{"formula": "EtSH/Ir(111) (clean surface)", "case": "coverage 0.98 per nm², intact", "xc": "rev-vdW-DF2", "d_min(S_ads-Ir_surf) [Å]": 2.34}
{"formula": "H₂S on the bare IrO₂(110) surface", "case": "coverage 0.83 per nm², intact", "xc": "vdW-DF2", "remark": "the thin slab distorts; at best metastable, as a reacted form is lower in r2SCAN+rVV10", "d_min(S_ads-Ir_surf) [Å]": 2.41}